Computed values

When Sr<sub>4</sub>AsBiO (I4mm) (lattice fixed to that of Sr<sub>4</sub>SbBiO) is calculated with DFT (r2SCAN), the mean distance to the nearest neighbour is 2.822 Å and the mean distance from the As site to its 9 nearest neighbours is 3.418 Å.

When ordered Zn<sub>0.8</sub>Hg<sub>0.2</sub>Te (R3m) (lattice fixed to that of Cd<sub>4</sub>HgTe<sub>5</sub>) is calculated with DFT (r2SCAN), the mean distance to the nearest neighbour is 2.800 Å and the mean distance from the Zn site to its 4 nearest neighbours is 2.819 Å.

We ran DFT (r2SCAN) on the tantalum hafnium indium carbide TaHfInC (P-6m2) (lattice fixed to that of TaNbInC) and found that its mean distance to the nearest neighbour is 2.399 Å and its mean distance from the Hf site to its 3 nearest neighbours is 2.223 Å.

When CaZn<sub>2</sub>SeO<sub>6</sub> (R-3) (lattice fixed to that of CaZn<sub>2</sub>TeO<sub>6</sub>) is calculated with DFT (r2SCAN), the mean distance to the nearest neighbour is 1.904 Å and the mean distance from the Se site to its 6 nearest neighbours is 1.826 Å.

We ran DFT (r2SCAN) on the magnesium scandium hafnium nitride MgSc<sub>2</sub>HfN<sub>4</sub> (P2/m) (+3% strain along [100], no Poisson relaxation) and found that its mean distance to the nearest neighbour is 2.245 Å, its shortest distance from Sc to its first shell of neighbours is 2.235 Å and its longest distance from Sc to its first shell of neighbours is 2.314 Å.

We ran DFT (r2SCAN) on Sr<sub>2</sub>P<sub>2</sub>O<sub>7</sub> (strontium diphosphate) (C2/m) (+2.25% shear, axes [001] and [010]) and found that its mean distance to the nearest neighbour is 1.699 Å, its shortest distance from P to its first shell of neighbours is 1.517 Å and its longest distance from P to its first shell of neighbours is 1.607 Å.

When AuIn<sub>3</sub>As<sub>2</sub>Te<sub>2</sub> (P-4m2) (+2.25% shear, axes [110] and [001]) is calculated with DFT (r2SCAN), the mean distance to the nearest neighbour is 2.681 Å, the shortest distance from As to its first shell of neighbours is 2.658 Å and the longest distance from As to its first shell of neighbours is 2.674 Å.

We ran DFT (r2SCAN) on In<sub>6</sub>As<sub>5</sub>N (P31m) ((10-10) plane strained biaxially by +1%, remaining dimensions unchanged) and found that its mean distance to the nearest neighbour is 2.457 Å, its shortest distance from As to its first shell of neighbours is 2.614 Å and its longest distance from As to its first shell of neighbours is 2.718 Å.

We ran DFT (r2SCAN) on Cu<sub>2</sub>GeS<sub>2</sub>Se (Imm2) ((001) plane strained biaxially by +1%, remaining dimensions unchanged) and found that its mean distance to the nearest neighbour is 2.293 Å, its shortest distance from Ge to its first shell of neighbours is 2.236 Å and its longest distance from Ge to its first shell of neighbours is 2.477 Å.

When the Mo-Cu compound MoCu (P2<sub>1</sub>/m) (lattice fixed to that of MoAg) is calculated with DFT (r2SCAN), the mean distance to the nearest neighbour is 2.674 Å and the mean distance from the Cu site to its 12 nearest neighbours is 2.859 Å.

We ran DFT (r2SCAN) on V<sub>3</sub>CN<sub>2</sub> (Amm2) (lattice fixed to that of Ta<sub>3</sub>CN<sub>2</sub>) and found that its mean distance to the nearest neighbour is 2.029 Å and its mean distance from the V site to its first shell of neighbours is 2.158 Å.

We ran DFT (r2SCAN) on the titanium molybdenum nitride TiMoN<sub>2</sub> (I4<sub>1</sub>/amd) (lattice fixed to that of TiNbN<sub>2</sub>) and found that its mean distance to the nearest neighbour is 2.132 Å and its mean distance from the Mo site to its 6 nearest neighbours is 2.178 Å.